Computed values

ZrTa2C in Cmmm (-1% biaxial strain in the (001) plane) was studied in r²SCAN, where its longest center-to-vertex distance in the C coordination polyhedron equals 2.393 Å and its strain along the (001) plane normal equals 0.487 %.

Re3S3Se2Te in Cm was studied in HSE06+D3(BJ), where its theoretical band gap equals 0.00 eV.